DFT results

formula	symmetry	system	functional	remark	result
Ta4VMoC4	P-1, no. 2	point defect v_Ta[0] (site 1 of 2), pure-element reservoirs, 30-atom supercell	DFT-HSE06	doubtful: it includes the strain energy of another functional's geometry	E_form 3.87 eV
Bi3Sb3S2Te7	P1	sheet, 1 layer	r2SCAN+D3(BJ)	-	calculated minimum direct energy gap 1.266 eV
Cu2SnCl6	-	ultrathin sheet	DFT-PBEsol	-	electron affinity χ 5.22 eV
Pd2NiAg3Sn2	Pm, no. 6	point defect Au_Pd (site 2 of 2), 1 out of 8	DFT-HSE06	-	mean density of states in a window of roughly ±0.4 eV centred on E_F 0.331 states/eV per atom
CdHfF6 (001)	Fm-3m, no. 225	film thickness 12.6 Å	DFT-HSE06	-	avg. NN distance r_NN 2.023 Å; extent of the slab's atomic coordinates along the surface normal 12.47 Å; min. internuclear distance 1.909 Å
Y2IrGa	P4/mmm, no. 123	point defect V_Ir[0], pure-element reservoirs, 32-atom supercell	DFT-r2SCAN	-	E_form 1.27 eV
Hf3VC4	Pm-3m, no. 221	point defect Ti_Hf, 1 out of 12	SOGGA	-	mean density of states in a window of roughly ±0.4 eV centred on E_F 0.354 states/eV per atom
Lu2Ge2O7 (110)	C2/m, no. 12	film thickness 5.4 Å	DFT-HSE06	-	calculated E_gap 5.00 eV
TiAu12Ag3	P4/mmm, no. 123	point defect Ti_Ag[0] (site 1 of 2), 32-atom simulation cell	DFT-r2SCAN	-	mean density of states in a window of roughly ±0.4 eV centred on E_F 0.533 states/eV per atom; spin polarisation in the vicinity of the Fermi level 27.38 %; total magnetization of the cell 4.502 μ_B; largest local magnetic moment (spin contribution) 1.176 μ_B
B5N4P	Imm2	Si substituting for N (site 2 of 2), 1 in 20	DFT-HSE06	doubtful: it includes the strain energy of another functional's geometry	substitution energy E_sub 8.05 eV
Ba2BiTaO6	R-3	La substituting for Ta, 1 in 4	DFT-PBEsol	doubtful: the moment doesn't fit the electron count, so bands are partly filled on this k-mesh	total magnetization of the cell 1.407 μ_B; largest local magnetic moment (spin contribution) 0.132 μ_B
TaNbCu3Al3	P4mm, no. 99	point defect Al_Nb[0], pure-element reservoirs, 32-atom supercell	vdW-DF2	-	E_form -0.42 eV